{"formula": "AlHMe2 adsorbed on hydroxylated α-Al2O3(0001), with 15.3 bridging OH per nm²", "case": "coverage 0.73 per nm², intact", "xc": "rev-vdW-DF2//r2SCAN+rVV10", "remark": "not checked against measurements; counts from the monomer, though the vapour can be largely dimers", "adsorption energy (negative if bound) [eV]": -1.68}
{"formula": "SiH3 on α-cristobalite SiO2(101) with 2.4 trimethylsiloxy and 2.4 OH groups per nm²", "case": "coverage 0.61 per nm², intact", "xc": "rev-vdW-DF2//r2SCAN+rVV10", "remark": "not checked against measurements; distant slab atoms move, so it may depend on the cell's size; one of several forms of this termination; at best metastable, as a reacted form is lower in r2SCAN+rVV10", "adsorption energy (negative if bound) [eV]": -0.16}
{"formula": "Hf(NMe2)4 adsorbed on fluorinated monoclinic HfO2(001), with 7.6 bridging F per nm²", "case": "coverage 0.95 per nm², intact", "xc": "ωB97M-V//r2SCAN+rVV10", "remark": "not checked against measurements; one of several forms of this termination; the surface is metastable, as it has a lower form", "adsorption energy (negative if bound) [eV]": -3.87}
{"formula": "SiH2Cl2 on the 2×1 Si(100) surface, each dimer half OH- and half H-terminated, with the OH ends all on one side of the row", "case": "coverage 0.85 per nm², intact", "xc": "r2SCAN+rVV10", "remark": "not checked against measurements", "adsorption energy (negative if bound) [eV]": -0.46}
{"formula": "Ru(CH2CHCHCH2)(PhEt) adsorbed on Ru(0001)", "case": "PhEt: ethylbenzene", "xc": "optB88-vdW//rev-vdW-DF2", "remark": "the same calculation in rev-vdW-DF2 missed its lab check", "adsorption energy (negative if bound) [eV]": -3.26, "formation energy (against Ru(s), CH4(g) and H2(g)) [eV]": 9.77}